formula, symmetry, case, experiment, theory, result
CsMg3ZnPAs2, Pmm2, -0.5% biaxial strain parallel to (010), -, r²SCAN, threshold energy for strong absorption (10 per micrometer) 2.693 eV; optical reflectivity at a wavelength of 589 nm 27.13 %; refractive index at 589 nm 3.168; k (589 nm) 0.132; refractive index at 193 nm 1.190; k (193 nm) 2.114
selenium dioxide, Pmc21, -2% biaxial strain parallel to (010), unstrained SeO2 (P42/mbc): refractive index 1.76 (at 589 nm), r2SCAN+D3(BJ), threshold energy for strong absorption (10 per micrometer) 4.470 eV; optical reflectivity at a wavelength of 589 nm 13.88 %; refractive index at 589 nm 2.188; k (589 nm) 0.000; refractive index at 193 nm 2.292; k (193 nm) 1.231
ScAl3P4S12Se4, P1, -, -, HSE06, threshold energy for strong absorption (10 per micrometer) 3.723 eV; optical reflectivity at a wavelength of 589 nm 17.41 %; refractive index at 589 nm 2.432; k (589 nm) 0.000; refractive index at 193 nm 2.338; k (193 nm) 1.558
Na2Li2TiS2O2, C2/m, at 16 GPa, -, r²SCAN, threshold energy for strong absorption (10 per micrometer) 1.819 eV; optical reflectivity at a wavelength of 589 nm 24.98 %; refractive index at 589 nm 2.690; k (589 nm) 0.853; refractive index at 193 nm 2.293; k (193 nm) 0.738
molybdenum disulfide, P-6m2, -, "MoS2 (hexagonal, P63/mmc): refractive index 4.7 (at 589 nm, single value for anisotropic crystal)", HLE16, threshold energy for strong absorption (10 per micrometer) 1.663 eV; optical reflectivity at a wavelength of 589 nm 40.68 %; refractive index at 589 nm 4.412; k (589 nm) 0.677; refractive index at 193 nm 0.975; k (193 nm) 2.182
InGaN2, P-3m1, -, -, r²SCAN, threshold energy for strong absorption (10 per micrometer) 3.343 eV; optical reflectivity at a wavelength of 589 nm 25.81 %; refractive index at 589 nm 3.060; k (589 nm) 0.123; refractive index at 193 nm 2.500; k (193 nm) 2.655
Li4CdN2, C2/m, "(0001)-plane biaxial strain: +2.4%, cell clamped out of plane", -, MN15-L, threshold energy for strong absorption (10 per micrometer) 2.184 eV; optical reflectivity at a wavelength of 589 nm 29.20 %; refractive index at 589 nm 3.306; refractive index at 193 nm 1.406; k (193 nm) 1.126
high-pressure clinoenstatite (MgSiO3), C2/c, "+2% biaxial strain in the (100) plane, other dimensions held", unstrained MgSiO3 (enstatite): refractive index 1.65 (approximate average index), revTPSS, threshold energy for strong absorption (10 per micrometer) 6.416 eV; optical reflectivity at a wavelength of 589 nm 6.985 %; refractive index at 589 nm 1.718; k (589 nm) 0.000; refractive index at 193 nm 1.972; k (193 nm) 0.154
Sr2Sc2O5, P4/mmm, -, -, HSE06, threshold energy for strong absorption (10 per micrometer) 5.787 eV; optical reflectivity at a wavelength of 589 nm 10.32 %; refractive index at 589 nm 1.946; k (589 nm) 0.000; refractive index at 193 nm 2.498; k (193 nm) 0.543
VSn2O6, P42/mnm, using the MoSn2O6 cell parameters, -, HSE06, threshold energy for strong absorption (10 per micrometer) 4.543 eV; optical reflectivity at a wavelength of 589 nm 13.39 %; refractive index at 589 nm 2.154; k (589 nm) 0.000; refractive index at 193 nm 2.115; k (193 nm) 0.767
KScC2O6, R-3, using the KTlC2O6 cell parameters, -, HSE06, threshold energy for strong absorption (10 per micrometer) 6.581 eV; optical reflectivity at a wavelength of 589 nm 5.437 %; refractive index at 589 nm 1.608; k (589 nm) 0.000; refractive index at 193 nm 2.006; k (193 nm) 0.065
NaLiRaSnSe4, I-4, -, -, GGA-PBEsol, threshold energy for strong absorption (10 per micrometer) 2.459 eV; optical reflectivity at a wavelength of 589 nm 26.47 %; refractive index at 589 nm 3.114; k (589 nm) 0.127; refractive index at 193 nm 1.697; k (193 nm) 2.005
Pd3ZnO6, Cmmm, uniaxial strain ∥ [010]: -1.5%, -, GGA-PBEsol, threshold energy for strong absorption (10 per micrometer) 1.324 eV; optical reflectivity at a wavelength of 589 nm 47.38 %; refractive index at 589 nm 3.783; k (589 nm) 2.425; refractive index at 193 nm 1.414; k (193 nm) 1.635
Rb3ScF6, Fm-3m, -, -, HSE06, threshold energy for strong absorption (10 per micrometer) 9.776 eV; optical reflectivity at a wavelength of 589 nm 2.809 %; refractive index at 589 nm 1.403; k (589 nm) 0.000; refractive index at 193 nm 1.479; k (193 nm) 0.000
chalcopyrite copper gallium diselenide, -, +1.6% biaxial strain parallel to (110), "unstrained CuGaSe2 (chalcopyrite, I-42d): refractive index 2.8", MVS, threshold energy for strong absorption (10 per micrometer) 2.300 eV; optical reflectivity at a wavelength of 589 nm 26.77 %; refractive index at 589 nm 3.125; k (589 nm) 0.229; refractive index at 193 nm 2.432; k (193 nm) 1.889
NaGaTe2, P-4m2, "+1% biaxial strain in the (001) plane, other dimensions held", -, HLE17, threshold energy for strong absorption (10 per micrometer) 2.661 eV; optical reflectivity at a wavelength of 589 nm 21.59 %; refractive index at 589 nm 2.728; k (589 nm) 0.141; refractive index at 193 nm 2.230; k (193 nm) 1.566
cadmium diarsenide, I4122, +2% biaxial strain parallel to (110), -, r2SCAN+D3(BJ), threshold energy for strong absorption (10 per micrometer) 1.769 eV; optical reflectivity at a wavelength of 589 nm 43.50 %; refractive index at 589 nm 4.628; k (589 nm) 1.044; refractive index at 193 nm 1.241; k (193 nm) 2.209
VCoNiSi3, R3m, -, -, TASK, threshold energy for strong absorption (10 per micrometer) 1.341 eV; optical reflectivity at a wavelength of 589 nm 47.12 %; refractive index at 589 nm 4.279; k (589 nm) 2.121; refractive index at 193 nm 2.006; k (193 nm) 2.404
H4Pb2CuO4I2, P4mm, -, -, GGA-PBEsol, threshold energy for strong absorption (10 per micrometer) 3.086 eV; optical reflectivity at a wavelength of 589 nm 19.36 %; refractive index at 589 nm 2.568; k (589 nm) 0.088; refractive index at 193 nm 1.480; k (193 nm) 1.696
K2LiScBr6, I4/m, -, -, M06, threshold energy for strong absorption (10 per micrometer) 5.262 eV; optical reflectivity at a wavelength of 589 nm 8.200 %; refractive index at 589 nm 1.802; k (589 nm) 0.000; refractive index at 193 nm 2.027; k (193 nm) 0.400
FrKScAgCl6, F-43m, -, -, TM, threshold energy for strong absorption (10 per micrometer) 4.146 eV; optical reflectivity at a wavelength of 589 nm 10.97 %; refractive index at 589 nm 1.991; k (589 nm) 0.000; refractive index at 193 nm 1.945; k (193 nm) 0.287
CdSnBr6, R-3, using the CdOsBr6 cell parameters, -, GGA-PBEsol, threshold energy for strong absorption (10 per micrometer) 1.901 eV; optical reflectivity at a wavelength of 589 nm 24.82 %; refractive index at 589 nm 2.808; k (589 nm) 0.663; refractive index at 193 nm 2.156; k (193 nm) 1.503
Zr2HfS2Se4, P3m1, -, -, rev-vdW-DF2, threshold energy for strong absorption (10 per micrometer) 1.271 eV; optical reflectivity at a wavelength of 589 nm 44.88 %; refractive index at 589 nm 3.277; k (589 nm) 2.342; refractive index at 193 nm 1.675; k (193 nm) 1.796
Al4CO4, Cmc21, "+1% uniaxial strain along [100], other dimensions held", "unstrained Al4CO4 (orthorhombic): refractive index 2.01 (at 589 nm, greatest principal value)", HSE06, threshold energy for strong absorption (10 per micrometer) 6.220 eV; optical reflectivity at a wavelength of 589 nm 7.270 %; refractive index at 589 nm 1.738; k (589 nm) 0.000; refractive index at 193 nm 2.116; k (193 nm) 0.171
Li3LaAs2, P-3m1, -, -, r2SCAN-L, threshold energy for strong absorption (10 per micrometer) 1.428 eV; optical reflectivity at a wavelength of 589 nm 37.22 %; refractive index at 589 nm 3.688; k (589 nm) 1.233; refractive index at 193 nm 1.202; k (193 nm) 2.291
SrPbZn2O2S2, P3m1, -, -, HSE06, threshold energy for strong absorption (10 per micrometer) 4.020 eV; optical reflectivity at a wavelength of 589 nm 17.06 %; refractive index at 589 nm 2.407; k (589 nm) 0.000; refractive index at 193 nm 2.357; k (193 nm) 1.487
Zn2In2As2SeS, Pm, +1.12% shear strain between [100] and [010], -, r²SCAN, threshold energy for strong absorption (10 per micrometer) 2.397 eV; optical reflectivity at a wavelength of 589 nm 28.52 %; refractive index at 589 nm 3.271; k (589 nm) 0.250; refractive index at 193 nm 1.728; k (193 nm) 2.190
zircon scandium vanadate, -, -, -, HSE06, threshold energy for strong absorption (10 per micrometer) 5.208 eV; optical reflectivity at a wavelength of 589 nm 12.96 %; refractive index at 589 nm 2.125; k (589 nm) 0.000; refractive index at 193 nm 2.518; k (193 nm) 1.090
BaBi2HfO6, R3, -, -, GGA-PBEsol, threshold energy for strong absorption (10 per micrometer) 3.078 eV; optical reflectivity at a wavelength of 589 nm 21.14 %; refractive index at 589 nm 2.702; k (589 nm) 0.000; refractive index at 193 nm 1.861; k (193 nm) 1.637
As4GeS8, F-43m, at 1.5 GPa, -, PBE0, threshold energy for strong absorption (10 per micrometer) 2.962 eV; optical reflectivity at a wavelength of 589 nm 30.10 %; refractive index at 589 nm 3.431; k (589 nm) 0.000; refractive index at 193 nm 1.870; k (193 nm) 2.230
Na5InF8, I-4, -, -, r²SCAN, threshold energy for strong absorption (10 per micrometer) 6.447 eV; optical reflectivity at a wavelength of 589 nm 3.002 %; refractive index at 589 nm 1.419; k (589 nm) 0.000; refractive index at 193 nm 1.627; k (193 nm) 0.147
InWN3, Pmc21, +3% biaxial strain parallel to (001), -, HSE06, threshold energy for strong absorption (10 per micrometer) 2.524 eV; optical reflectivity at a wavelength of 589 nm 35.48 %; refractive index at 589 nm 3.945; k (589 nm) 0.065; refractive index at 193 nm 1.983; k (193 nm) 1.874